Simulation summary

Within HSE, C on N's site near the interface of Si3N4 on the polar faces of GaN (3.9 Å into the GaN from interface 1, the Ga face, (0001), of GaN against Si3N4) (remark: one site in one model; shallow levels aren't counted) is found to have a q(E_F = E_VBM), GaN of 0.00 e and a q(E_F = E_CBM), GaN of -1 e.

Within r²SCAN, a Ga vacancy near the interface of Al2O3 on GaN(0001) (0.8 Å into the GaN from interface 1, the Ga face, (0001), of GaN against Al2O3) (remark: one site in one model; shallow levels aren't counted; the defect moves or rebonds away from this site; includes a wider rearrangement of the stack) is found to have a q(E_F = E_VBM), GaN of 3 e and a q(E_F = E_CBM), GaN of -3 e.

N_O near the SiO2/GaN polar-face interfaces (a-SiO2/GaN(0001) Ga-face, interface 1, 1.3 Å into the a-SiO2, site bonded to 1 Ga and 1 Si) was studied in HISS (remark: one site in one model; shallow levels aren't counted; includes a wider rearrangement of the stack), where its q(E_F = E_VBM), GaN equals 3 e and its q(E_F = E_CBM), GaN equals -1 e.

Ga vacancy (V_Ga) near the heterojunction of pseudomorphic Al0.5Ga0.5N with GaN(0001) (distance 4.1 Å into the Al0.5Ga0.5N from interface 1, Ga-face GaN(0001) against Al0.5Ga0.5N, site coordinated by 4 N) was studied in r²SCAN (remark: one site in one model; shallow levels aren't counted), where its q(E_F = E_VBM), GaN equals 0.00 e and its q(E_F = E_CBM), GaN equals -3 e.

a Ga dangling bond (backed by three N) with added O near the interface of Al2SiO5 on GaN(0001) (0.8 Å into the GaN from interface 1, the Ga face, (0001), of GaN against Al2SiO5) was studied in HISS (remark: one site in one model; shallow levels aren't counted; a lower structure may be missing; the passivant also bonds to other atoms; includes a wider rearrangement of the stack), where its q(E_F = E_VBM), GaN equals 1 e and its q(E_F = E_CBM), GaN equals -1 e.